Simulation summary

| Crystal | Symmetry | Theory | Result |
|---|---|---|---|
| Mg2SBr2 | P-3m1 | r2SCAN+rVV10 | distance between the nearest magnesium and sulfur atoms 2.63 angstrom; distance between the nearest magnesium and bromine atoms 2.65 angstrom |
| NaLi3Pb2O6 | C2/m | r2SCAN | distance between the nearest lithium and oxygen atoms 2.14 angstrom; distance between the nearest lead and oxygen atoms 2.17 angstrom; distance between the nearest sodium and oxygen atoms 2.35 angstrom |
| L10 TiIr | - | r2SCAN | distance between the nearest titanium and iridium atoms 2.70 angstrom |
| C24H42As2Cl2Pt | P-1 | r2SCAN+rVV10 | distance between the nearest carbon and hydrogen atoms 1.08 angstrom; C–C nearest-neighbor distance 1.33 angstrom; distance between the nearest carbon and arsenic atoms 1.96 angstrom; distance between the nearest platinum and chlorine atoms 2.32 angstrom |
| Zr2TaZn | P4/mmm, No. 123 | r2SCAN | distance between the nearest zirconium and zinc atoms 2.93 angstrom; distance between the nearest zirconium and tantalum atoms 2.95 angstrom |
| C9H11CuNO3 | P-1 | r2SCAN+rVV10 | distance between the nearest hydrogen and carbon atoms 1.08 angstrom; distance between the nearest carbon and oxygen atoms 1.24 angstrom; distance between the nearest nitrogen and carbon atoms 1.34 angstrom; distance between the nearest copper and oxygen atoms 1.92 angstrom |
| CuCo2(AsO4)2 | P-1, No. 2 | r2SCAN+U | distance between the nearest arsenic and oxygen atoms 1.67 angstrom; distance between the nearest copper and oxygen atoms 1.90 angstrom; distance between the nearest cobalt and oxygen atoms 2.00 angstrom |
| Zn9GaAl2 | P4/mmm, No. 123 | r2SCAN | distance between the nearest zinc and aluminum atoms 2.75 angstrom; Zn–Zn nearest-neighbor distance 2.75 angstrom; distance between the nearest zinc and gallium atoms 2.76 angstrom |